Calculated properties

PBEsol run on Ni₂AuAl (No. 123) finished: volume = 12.7 Å³/atom